compound, symmetry, system, functional, theoretical smallest direct gap [eV]
FeMg3S8, R-3, -3% biaxial strain in the (11-20) plane, GGA-PBE, 0.856